Calculated properties

Bi1 La1 Na2 S4 (P2/m)
functional: r2SCAN+rVV10
volume per atom: 24.3 Å³ per atom

Ag3 Au2 Mg1 (R32)
functional: r2SCAN
average volume of magnesium atoms by Bader partitioning: 5.9 Å³
average volume of silver atoms by Bader partitioning: 18.0 Å³
average volume of gold atoms by Bader partitioning: 22.2 Å³

CsZnCmS3 (Cmcm)
functional: HSE06
theoretical min. direct gap: 3.64 eV
theoretical band gap including spin-orbit coupling: 3.40 eV

Ni4Pd (Immm)
functional: r2SCAN
elastic modulus c11: 342 GPa
elastic modulus c12: 168 GPa
elastic modulus c13: 119 GPa
elastic modulus c22: 267 GPa
elastic modulus c23: 180 GPa
elastic modulus c33: 314 GPa

ordered LaGa0.5Al0.5 (P2_1/m)
functional: r2SCAN
average volume of lanthanum atoms by Bader partitioning: 27.7 Å³
average volume of gallium atoms by Bader partitioning: 32.7 Å³
average volume of aluminum atoms by Bader partitioning: 27.4 Å³

C8H10CdCl2N4 (Pc)
functional: r2SCAN+rVV10
shear modulus G: 5.6 GPa
Young modulus: 14.9 GPa
lateral contraction ratio ν: 0.33
density: 2.05 g/cm3
bulk modulus −V(∂P/∂V): 13.0 GPa
universal elastic anisotropy (AU): 3.4

Mn1 Se6 Ti2 (C2/m)
functional: r2SCAN+rVV10
slope of ln(magnetic moment) vs. ln(volume): 0.07
bulk modulus −V(∂P/∂V): 28.1 GPa

Al1 K3 O3 (C2/m)
functional: r2SCAN
bulk modulus B: 46 GPa

Nb1 O8 P2 Pb1 (C2/m)
functional: r2SCAN
P–O nearest-neighbor distance: 1.50 Å
Nb–O nearest-neighbor distance: 1.95 Å
Pb–O nearest-neighbor distance: 2.62 Å

Hf3NbN (Pm-3m)
functional: r2SCAN
density of states at the Fermi level: 0.51 per eV per atom

B6 Ta2 Y1 (P6/mmm)
functional: r2SCAN
density of states at the Fermi level: 0.21 per eV per atom

C11H19NO5 (P2_1)
functional: r2SCAN+rVV10
effective mass of holes at 2° to the a-axis: 43 m0

Rb2NaReO4 (I-4)
functional: r2SCAN
size of the Re NMR quadrupolar coupling CQ: 2422 MHz
position of the highest-frequency peak in the rhenium NQR spectrum: 727 MHz
principal component of the electric field gradient at the oxygen site: 5.58 ×10²¹ V/m²
O quadrupolar asymmetry parameter ηQ: 0.22
size of the O NMR quadrupolar coupling CQ: 3.45 MHz
position of the highest-frequency peak in the oxygen NQR spectrum: 1.03 MHz

C9H8MnO8 (P-1)
functional: r2SCAN+rVV10
shear modulus G: 16.3 GPa
Young modulus: 42.6 GPa
lateral contraction ratio ν: 0.30
density: 2.11 g/cm3
bulk modulus −V(∂P/∂V): 32.5 GPa
universal elastic anisotropy (AU): 2.4

L12 TaRh3 (Pm-3m)
functional: r2SCAN
Ta 5d partial density of states at the Fermi level per eV per Ta atom: 0.18
Rh 4d partial density of states at the Fermi level per eV per Rh atom: 0.49

As1 S6 Sb3 (Pmc2_1)
functional: HSE06
theoretical min. direct gap: 1.48 eV
theoretical band gap including spin-orbit coupling: 1.43 eV
theoretical minimum direct band gap with spin-orbit coupling: 1.46 eV